Simulation summary

Calculations on thermal-mode ALD Mo on Mo(110) (precursor: MoI$_{4}$, co-reactant: Zn(C$_{2}$H$_{5}$)$_{2}$) (doses: 10 Pa for 2 s then 100 Pa for 10 s, with 5 s purges) with a mean-field microkinetic model on optB88-vdW//rev-vdW-DF2 (worse than guessing on published processes) (remark: this model missed its lab check; no growth of Mo, with solid C favoured; that may be false, as this functional puts deposition too far uphill) yield a net Mo growth per cycle (100 °C) of 0.00 atoms/nm², a net Mo growth per cycle (200 °C) of 0.00 atoms/nm², a net Mo growth per cycle (300 °C) of 0.00 atoms/nm² and a net Mo growth per cycle (400 °C) of 0.00 atoms/nm².